{"compound": "pristine Al(111) after an uptake of 10.9 Cl atoms nm⁻²", "system": "recoil ejection of Cl from the surface, kick along the outward normal to the Cl atom, which has 1 Cl-Al bond to the surface and is outermost, 0.83 nm² cell at 0 K", "method": "r²SCAN+rVV10 on r²SCAN geometries", "remark": "the same calculation in r2SCAN missed its lab check on differences between elements' cohesive energies", "vertical dissociation energy for removing a neutral chlorine atom at fixed geometry [eV]": 5.06}
{"compound": "Hf_1 on Mo(100)", "method": "transition-state theory on PBEsol", "remark": "the same calculation in r2SCAN+rVV10 missed its lab check on barriers; probably depends on the cell's size", "rate constant k_hop(25 °C) per path, easiest direction [s⁻¹]": 6.8e-05, "rate constant k_hop(100 °C) per path, easiest direction [s⁻¹]": 0.14, "rate constant k_hop(250 °C) per path, easiest direction [s⁻¹]": 870, "rate constant k_hop(400 °C) per path, easiest direction [s⁻¹]": 110000}
{"compound": "amorphous indium-gallium oxide (1:2 In:Ga)", "system": "O atom (bonded to 3 Ga at 1.88 to 1.96 Å), defect-free, quenched sample 5", "method": "r2SCAN", "remark": "such values missed their lab check; a learned potential made the glass", "C_Q(¹⁷O) [MHz]": 4.57, "EFG asymmetry parameter η": 0.46}
{"compound": "HfSiO4", "space_group": "I41/amd", "system": "La on Hf's site next to a vacancy of O, charge 0, spin 1/2, about Cs symmetry, nucleus: O with 1 Si at 1.61 Å and 2 Hf at 2.21 to 2.25 Å, 1.61 Å from the atom with the most spin", "method": "PBEsol on HSE06 geometries", "remark": "this charge is never the stable one", "¹⁷O isotropic hyperfine coupling constant [MHz]": -52.5, "¹⁷O dipolar hyperfine coupling T (A∥ = a_iso + 2T) [MHz]": -13.7, "electric quadrupole interaction constant eQV_zz/h of O-17 [MHz]": 3.37, "net spin within the atom's Voronoi cell [electrons]": 0.089}
{"compound": "initially bare diamond(100), with symmetric dimers (2×1), then modified (added F: 15.8 per nm²)", "system": "recoil ejection of F from the surface, kick along the outward normal to the F atom, which has 1 F-C bond to the surface and is outermost, 1.01 nm² cell at 0 K", "method": "r2SCAN", "remark": "this method missed its lab check on differences between elements' cohesive energies", "vertical dissociation energy for removing a neutral fluorine atom at fixed geometry [eV]": 4.73}
{"compound": "amorphous gallium-zinc oxide (2:1 Ga:Zn)", "system": "O atom (bonded to 2 Ga and 1 Zn; 2.89 Å from the defect) at an O vacancy holding one H (charge +1; as H on metal; the missing O was bonded to 3 Ga; nearest metals Ga at 1.8 Å, Ga at 1.9 Å, Ga at 2.9 Å, Ga at 3.5 Å and Zn at 3.5 Å)", "method": "r2SCAN", "remark": "not checked against measurements; a learned potential made the glass; without the cell's charged background, about 0.2 eV higher per unit of positive charge; with the core hole its sign may differ", "initial-state O 1s core-level binding energy shift relative to the O average in the defect-free film [eV]": -0.13, "initial-state contribution to the O 1s binding energy shift, referenced to the same atom with no defect present [eV]": 0.09}
{"compound": "diamond cubic Si", "space_group": "Fd-3m", "system": "interstitial Mg, charge +1, spin 1/2, about Td symmetry, nucleus: Si with 4 Si at 2.36 Å, 7.09 Å from the atom with the most spin, mean of 4 alike", "method": "PBEsol on HSE06 geometries", "remark": "probably depends on the cell's size; sensitive to the k-mesh; rough, as it's sensitive to the k-mesh; the isotropic part lacks core polarization", "A_iso(²⁹Si) [MHz]": -8.26, "²⁹Si dipolar hyperfine coupling T (A∥ = a_iso + 2T) [MHz]": -0.07}
{"compound": "4H-SiC", "system": "antisite Si on the C sublattice neighboring Mg substituting for Si, 4H polytype, charge +4, Cs symmetry, local vibrational mode: the highest of 2 found about its light atoms, mostly of atoms other than the defect's Si, in a phonon gap", "method": "RPBE at r²SCAN's lattice", "remark": "its lab check passed, but had no case like this; further local modes may be missing", "harm. freq. [cm^-1]": 649}
{"compound": "Ge", "space_group": "Fd-3m, #227", "system": "Mn substituting for Ge at the 90° Shockley partial, Burgers vector 1/6⟨112⟩, line along ⟨110⟩, glide plane (111), core structure: glide set, with the double-period reconstruction, one defect per 16.1 Å of line", "method": "HSE06 on r²SCAN geometries", "remark": "not checked against measurements; an electronic state is unsure", "most stable charge state at the dislocation core with the Fermi level at mid-gap [e]": -1, "ground-state charge of the defect in bulk material away from the dislocation, EF at the middle of the band gap [e]": -2, "bulk defect level (+1/0) above Ev [eV]": 0.00, "bulk defect level (0/-1) above Ev [eV]": 0.16, "bulk defect level (-1/-2) above Ev [eV]": 0.33}
{"compound": "PbSe", "space_group": "Fm-3m, #225", "system": "cleavage along the (111) plane, with a stepped cut in a cell of 4.37 × 7.57 Å", "method": "r2SCAN", "remark": "not checked against measurements; may depend on the slab's thickness", "ideal work of separation to form two relaxed surfaces in the most favorable configuration found with r2SCAN [J/m^2]": 0.756}
{"compound": "BAs (F-43m) with Ge on 6.25% of the As sites (2.3×10²¹ cm⁻³)", "system": "periodic array of neutral dopants, at the undoped r2SCAN lattice, no spin-orbit coupling", "method": "HSE06 on r²SCAN geometries", "remark": "not checked against measurements", "E_VBM − EF (pristine host, rigid bands, equal hole concentration) [eV]": 0.592, "rigid-band density of states at the Fermi level of the undoped host at the same hole concentration [per eV per cm³]": 6.4e+21}
{"compound": "ordered In0.5Al0.5P", "space_group": "P-4m2, #115", "system": "H interstitial", "method": "r²SCAN with HSE06 band edges", "remark": "a lower state may be missing", "max. stable charge state q [e]": 1, "lowest stable defect charge state [e]": -1}
{"compound": "the aqueous cleavage of the Si-Ge bond of SiH(GeH3)2-GeH3 (a cluster model of SiGe) by water (helped by H3PO4)", "system": "3 further explicit waters, etchant at 1 mol/L, direct path with no adduct", "method": "r²SCAN-D4/SMD//B3LYP-D4", "remark": "this method missed its lab check; the change with temperature is unreliable; ωB97M-V's barriers for Ge and SiGe are far above those from measured etch rates", "base-10 logarithm of the per-bond Eyring rate in s⁻¹ at 80 °C and an etchant concentration of 1 mol L⁻¹": -8.1, "base-10 logarithm of the per-bond Eyring rate in s⁻¹ at 160 °C and an etchant concentration of 1 mol L⁻¹": -6.0}
{"compound": "CuCl(110) slab", "system": "reaction Cu* + Cl* + CH3OH(g) → Cu(OCH3)* + HCl(g) at a top Cu atom (originally bonded to 3 Cl), 1.60 nm² cell", "method": "HSE06-D3(BJ)//r²SCAN+rVV10", "remark": "not checked against measurements; the whole slab distorted, so it may not be the real surface", "ΔE of ligand uptake [eV]": 1.22}
{"compound": "amorphous oxide with a metal composition of In:Ga:Zn = 1:3:6", "system": "O atom (bonded to 1 Ga and 2 Zn; 3.53 Å from the defect) at an O vacancy holding one H (charge -1; as H on metal; the missing O was bonded to 1 Ga and 3 Zn; nearest metals Zn at 1.9 Å, Zn at 2.0 Å, Ga at 2.1 Å, Zn at 2.7 Å and Ga at 2.8 Å)", "method": "r2SCAN", "remark": "such values missed their lab check; a learned potential made the glass; metals trap two of the electrons, and in HSE06 such forms are almost never as stable as charge +1", "C_Q(¹⁷O) [MHz]": 4.84, "EFG asymmetry parameter η": 0.69}
{"compound": "monoclinic ZrO2", "system": "Hf substituting for Zr neighboring C substituting for O, charge +3, spin 1/2, on the O site with 3 Zr at a mean 2.09 Å, about C1 symmetry, nucleus: O with 1 C at 1.39 Å and 3 Zr at 2.21 to 2.63 Å, 1.39 Å from the atom with the most spin", "method": "r²SCAN on HSE06 geometries", "remark": "in a test radical the isotropic part was over 25% off the all-electron value", "¹⁷O isotropic hyperfine coupling constant [MHz]": -18.7, "¹⁷O dipolar hyperfine coupling T (A∥ = a_iso + 2T) [MHz]": -13.9}
{"compound": "amorphous In-Zn oxide (In:Zn = 1:3)", "system": "Zn atom (bonded to 4 O; 3.13 Å from the defect) at interstitial H (charge -1; as H on metal; nearest metals Zn at 1.5 Å, Zn at 1.8 Å, Zn at 2.1 Å, Zn at 2.7 Å and Zn at 3.1 Å)", "method": "r2SCAN", "remark": "not checked against measurements; a learned potential made the glass; usually not the lowest form at this charge; without the cell's charged background, about 0.2 eV higher per unit of positive charge; with the core hole its sign may differ", "initial-state Zn 1s core-level binding energy shift relative to the Zn average in the defect-free film [eV]": 0.17, "initial-state contribution to the Zn 1s binding energy shift, referenced to the same atom with no defect present [eV]": -0.02}
{"compound": "HfF4(100) slab", "system": "ligand transfer F* + Sn(CH3)4 → CH3* + SnF(CH3)3, which hands CH3 to a top Hf atom (originally bonded to 6 F), 1.52 nm² cell", "method": "r²SCAN+rVV10", "ZPE correction to the activation energy from the adsorbed state [eV]": -0.02, "ZPE correction to ETS (referenced to separated reactants) [eV]": -0.01, "ZPE correction to the adsorption energy before reaction [eV]": 0.01, "change in zero-point energy from the separated reactants to the separated products [eV]": -0.05}
{"compound": "low quartz (SiO2)", "system": "K interstitial neighboring Ga substituting for Si, charge +1, spin 1/2, about C1 symmetry, nucleus: Si with 4 O at 1.59 to 1.69 Å, 1.69 Å from the atom with the most spin", "method": "DD-PBE0 on HSE06 geometries", "remark": "HSE06, which gave the structure, may spread the hole too far; the isotropic part lacks core polarization", "A_iso(²⁹Si) [MHz]": 30.0, "²⁹Si dipolar hyperfine coupling T (A∥ = a_iso + 2T) [MHz]": -0.75}
{"compound": "shorted parallel-plate capacitor made of (0001)-oriented WZ Al0.86B0.14N and (111)-oriented, nitrogen-terminated TaN electrodes", "system": "8 cation planes thick, ordered alloy with zigzag chains of the rarer cation, rock-salt TaN strained to fit the film, single domain, at the interface that the polarization points away from", "method": "r²SCAN+rVV10", "remark": "not checked against measurements; an electrode reconstructed; an interface reacted", "distance along the interface normal from the film's last cations to the 1st electrode layer [angstrom]": 3.38, "rumpling of the electrode's first atomic plane [angstrom]": 0.57, "areal Bader charge density of the nearer half of the electrode [e/nm²]": 4.01, "Bader atomic charge averaged over the film's outermost N atoms [e]": -2.18, "maximum protrusion of film nitrogen beyond the film's outermost cations [angstrom]": 0.89}
{"compound": "coherent, periodic multilayer of rock-salt-type SrO and BaO with layers parallel to (111)", "system": "3 and 1 cation planes in turn, stress-free, space group R-3m, pseudocubic axes a ≤ b ≤ c", "method": "r²SCAN+rVV10", "remark": "not checked against measurements", "lattice parameter along the a axis [angstrom]": 5.236, "lattice constant b [angstrom]": 5.236, "c-axis lattice constant [angstrom]": 5.236, "Vf.u. [Å³]": 35.89, "maximum lattice angle deviation from 90° [degrees]": 0.2}
{"compound": "bond scission step SiH2I2* → SiHI2* + H* on the Co/Si-terminated (100) facet of CoSi decorated with Co adatoms at 20.5 nm⁻²", "system": "1.17 nm² cell", "method": "r²SCAN+rVV10//rev-vdW-DF2", "remark": "the same calculation in rev-vdW-DF2 missed its lab check on clean surfaces' barriers; the energy of spin polarization is rev-vdW-DF2's; the saddle is mainly another motion than the bond's breaking; the slab's lower magnetic state isn't used; further bonds break past the saddle", "transition-state energy referenced to the vapor-phase reactant [eV]": -1.73}
{"compound": "cyclo[CH(O)CHCH2CH2CHCH](ads) + O(ads) → cyclo[CH(O)CHCHCH2CHCH](ads) + OH(ads) on Rh(100)", "method": "harmonic transition-state theory on RPBE//rev-vdW-DF2", "log10 of the forward rate constant in s⁻¹ at 200 °C, per site at unit coverages": 0.6, "log10 of the forward rate constant in s⁻¹ at 300 °C, per site at unit coverages": 2.7, "log10 of the forward rate constant in s⁻¹ at 400 °C, per site at unit coverages": 4.2}
{"compound": "wurtzite AlN", "space_group": "P63mc", "system": "Sc on Al's site next to interstitial N, charge +1, spin 1, about Cs symmetry, nucleus: Al with 4 N at 1.86 to 1.90 Å, 4.34 Å from the atom with the most spin, mean of 2 alike", "method": "DD-PBE0 on HSE06 geometries", "remark": "the isotropic part lacks core polarization", "²⁷Al isotropic hyperfine coupling constant [MHz]": 3.30, "²⁷Al anisotropic hyperfine constant b (A∥ = a + 2b) [MHz]": 0.53}